Calculated properties

Crystal  Case  Method  Remark  Result
antipolar orthorhombic (Pbca) ZrO2 with uncompensated vacancies on 1.56% of the O sites  clamped to the polar phase's (111) plane at -2% biaxial strain, in its own lowest orientation, Zr32O63 cell  DFT-PBEsol  not checked against measurements  shortest lattice parameter of the pseudocubic cell 4.993 angstrom; median of the three pseudocubic lattice parameters 5.025 angstrom; longest cell edge in the pseudocubic setting 5.209 angstrom
polar orthorhombic (Pca21) ZrO2 with Sr on 6.25% of the cation sites and compensating vacancies on 3.12% of the O sites  (001) film at -2% biaxial strain, one quasi-random Zr30Sr2O62 cell, uniform polarization reversal with oxygen crossing the cation planes, through Pbcm  r2SCAN+rVV10  this method missed its lab check; real films switch at far lower fields  forward-switching intrinsic E_c, from the steepest gradient of the energy–polarization path 16.6 MV/cm; homogeneous-switching coercive field from the path's steepest slope, backward 16.9 MV/cm
amorphous indium zinc oxide with an atomic In:Zn ratio of 5:1  In atom (neighbours O at 2.07, 2.10, 2.34 and 2.52 Å; H at 1.80 Å; nearest metal In at 3.25 Å; 1.8 Å from the defect) at an O vacancy holding two H (charge 0; as two H on metals; the missing O was bonded to 2 In and 1 Zn; nearest metals Zn at 2.0 Å, In at 2.2 Å, In at 2.5 Å, Zn at 2.7 Å and In at 3.5 Å)  LAK on r2SCAN geometries  such values missed their lab check, which had only other elements; a learned potential made the glass; includes a lasting rearrangement of the glass  ¹¹⁵In C_Q 363 MHz; quadrupole asymmetry parameter η 0.42
a-HfO2 functionalized with OH at 6.7 groups/nm²  C atom (in a molecule with no bond to the surface; bonded to H, C and S; one of 2 alike) of intact adsorbed thiophene, surface coverage 0.84 nm⁻²  PBEsol ΔSCF on r2SCAN+rVV10 geometries  its lab check passed, but had no case like this; one small patch, and a learned potential made the glass  binding energy E_b of the carbon 1s level with respect to the vacuum level of the surface without adsorbates (calibrated to one measured line) 289.62 eV
non-crystalline ZnSnO3  reaction Sn-O + H2O → Sn-OH + H-O of one molecule with one Sn-O bond, at one Sn–O bond of 2.02 Å, chosen for a low-energy transition state, attacked Sn 5-coordinate in O, leaving O bonded to 1 Zn and 2 Sn at 117° and 141° to the bond, post-reaction structure  r2SCAN+rVV10  a learned potential made the glass; other bonds change too  separation between the Sn under attack and the departing O 3.26 angstrom; separation between the Sn under attack and the incoming molecule's O 2.21 angstrom; O(molecule)–H(transferred) distance 1.55 angstrom; interatomic distance between the departing O and the migrating H 0.99 angstrom
clean molybdenum (110) surface  ordered monolayer of the thiol C6HF5S (R-SH → RS* + ½ H2, R = pentafluorophenyl)  r2SCAN+rVV10 on rev-vdW-DF2 geometries  this kind of calculation missed its lab check; at one density or more, a packing with broken molecules is lower, so the layer may not last  optimal packing density among 2.86, 3.58 and 4.09 (lowest energy per molecule) 4.09 molecules/nm²
amorphous indium gallium zinc oxide with an atomic ratio of In:Ga:Zn = 1:2:1  O atom (bonded to 1 In, 2 Ga and 1 Zn; 2.79 Å from the defect) at an O vacancy holding one H (charge +1; as H on metal; the missing O was bonded to 1 In and 2 Ga; nearest metals Ga at 1.8 Å, In at 2.3 Å, Zn at 2.8 Å, Zn at 2.8 Å and Zn at 3.1 Å)  DFT-r2SCAN  such values missed their lab check; a learned potential made the glass  ¹⁷O quadrupole coupling constant (C_Q) 2.29 MHz; quadrupole asymmetry parameter η 0.85
amorphous indium gallium oxide with an atomic In:Ga ratio of 3:1  O atom (neighbours In at 2.07 Å (which has 5 O), In at 2.08 Å (5 O), In at 2.11 Å (5 O); 2.34 Å from the defect) at interstitial H (charge -1; as H on metal; nearest metals In at 1.8 Å, In at 2.1 Å, In at 2.3 Å, In at 2.8 Å and In at 3.5 Å)  LAK on r2SCAN geometries  such values missed their lab check; a learned potential made the glass; usually not the lowest form at this charge  ¹⁷O quadrupole coupling constant (C_Q) 5.68 MHz; quadrupole asymmetry parameter η 0.40